Simulation summary

Q: What does EAM (force field) give for Fe₂CoNiAl₄ (P4/mmm, no. 123)?
A: The enthalpy of mixing ΔH_mix from the Fm3̄m end members FeNiAl₂ and FeCoAl₂ is 0.162 meV per atom.